DFT results

| formula | symmetry | case | functional | remark | substitution energy [eV] |
|---|---|---|---|---|---|
| monoclinic ordered Zr0.4Ti0.6 | Cm | niobium-for-titanium substitution (site 2 of 6), site fraction 1/18 | r²SCAN | doubtful: it includes the strain energy of another functional's geometry | 0.19 |
| hexagonal AgYO2 | P63/mmc | magnesium-for-silver substitution, biaxially strained by +1.2% in the ordered crystal's own (0001) plane, 1 out of 8 | SevenNet-0 (machine-learned potential) | - | -2.48 |
| tetragonal Zn2Na2O3 | P43212 | nitrogen-for-oxygen substitution (4-fold site), site fraction 1/12 | PBEsol | - | 4.56 |
| rhombohedral ordered Hf0.5Ti0.5C | R-3m | oxygen-for-carbon substitution, site fraction 1/14 | AM05 | doubtful: it includes the strain energy of another functional's geometry | -4.49 |
| cubic Ti3Sb | Pm-3n | bismuth-for-antimony substitution, site fraction 1/8 | PBE | - | 1.00 |
| MoSiAs | P4/nmm | Ge substituting for Si, 1 in 8 | r²SCAN | - | 0.55 |
| monoclinic AlIn5P2As4 | Pm | tellurium-for-arsenic substitution (site 2 of 4), site fraction 1/8 | MACE-MPA-0 (machine-learned potential) | - | 0.24 |
| cubic SnCuMg | F-43m | cadmium-for-magnesium substitution, site fraction 1/8 | AM05 | doubtful: it includes the strain energy of another functional's geometry | 0.51 |
| tetragonal SiAl2 | I4/mmm | nickel-for-aluminum substitution, site fraction 1/18 | PBE | doubtful: the k-mesh, or the interpolation on it, may be too coarse | -1.03 |
| trigonal Te | P3121 | substitutional iodine, biaxial ε∥ = +1.2% on (0001), doping level 1/27 | PET-OMat-S (machine-learned potential) | doubtful: it includes the strain energy of another functional's geometry | 0.10 |
| orthorhombic ordered Si0.5Sn0.5 | Pmma | antimony-for-tin substitution, site fraction 1/16 | r²SCAN | - | 0.51 |
| WNbS4 | - | tantalum-for-niobium substitution in a sheet, site fraction 1/6 | PET-OMat-S (machine-learned potential) | - | -0.04 |
| 1T-HfS2 | P-3m1 | Sb substituting for Hf, under +3% of biaxial strain in the (0001) plane, 1 in 9 | revPBE | doubtful: it includes the strain energy of another functional's geometry | 4.94 |
| cubic SnCu4Mg | F-43m | bismuth-for-tin substitution, site fraction 1/4 | PET-OMAD-S (machine-learned potential) | - | 0.64 |
| orthorhombic Cu2S | Cmcm | phosphorus-for-sulfur substitution, site fraction 1/8 | PET-OMAD-S (machine-learned potential) | - | 0.88 |
| Al2PAs | R3m | Te substituting for As, 1 in 7 | PBEsol | doubtful: it includes the strain energy of another functional's geometry | 1.08 |
| tetragonal InBN2 | P-4m2 | cadmium-for-indium substitution, site fraction 1/8 | PBE | - | 0.80 |
| rock-salt NbC | Fm-3m | Ta substituting for Nb, 1 in 16 | PBEsol | - | -0.09 |
| trigonal ordered Ga0.5Al0.5P | P3m1 | lead-for-aluminum substitution (site 2 of 3), site fraction 1/9 | r²SCAN | - | 2.76 |
| trigonal HfSTe | P3m1 | arsenic-for-tellurium substitution, site fraction 1/9 | optB88-vdW | doubtful: it includes the strain energy of another functional's geometry | 0.74 |
| rhombohedral ordered Ga0.5Al0.5Sb | R3m | cadmium-for-aluminum substitution, site fraction 1/7 | PBE | doubtful: it includes the strain energy of another functional's geometry | 0.75 |
| trigonal ordered W0.5Mo0.5N | P3m1 | hafnium-for-tungsten substitution (site 2 of 2), site fraction 1/8 | MACE-MPA-0 (machine-learned potential) | doubtful | -2.21 |
| trigonal SiGe5C6 | P31m | nitrogen-for-carbon substitution (site 2 of 3), site fraction 1/18 | PET-OMAD-S (machine-learned potential) | - | -1.09 |
| rhombohedral LiAsF6 | R-3 | silicon-for-arsenic substitution, site fraction 1/4 | WC | - | -3.10 |